Computed values

At the HISS level, interstitial O in amorphous InGaZnO4 (at a site where it rests at charge 0 as a peroxide ion, with O bonded to In at 2.22 Å, and O bonded to Ga at 1.92 Å, Ga at 2.08 Å, In at 2.39 Å) (remark: a learned potential made the glass; not checked against measurements, and a related check on crystals missed; a single hole may be bound too weakly; one site in one model; a lower form exists; includes a lasting rearrangement of the glass) shows a trap depth E_c − E_t (−/2−) of 1.75 eV and a trap level E_t − E_v (−/2−) of 1.80 eV.